1. AgGa2Se4 in P-42m, Cd substituting for Ag, 1 in 4: HSE06 hybrid DFT electronic density of states near the Fermi level (within about 0.4 eV) 0.360 states/eV per atom